Computed values

NiMg₂ (I4/mcm)
functional: DFT-LDA
calculated E_gap: 0.00 eV

SiGeP₂O (P2₁)
functional: DFT (PBEsol)
calculated E_gap: 0.99 eV

lithium iodide (P6₃/mmc)
functional: RPBE+D3
calculated E_gap: 4.38 eV
expt.: LiI (Fm-3m): band gap = 5.9 eV

orthorhombic CaCl2 (Pnnm), +2% biaxial strain in the (100) plane
functional: HSE06 hybrid DFT
calculated E_gap: 7.03 eV
expt.: unstrained CaCl2 (Pnnm): band gap = 10.5 eV (single crystal, XPS and quantum yield)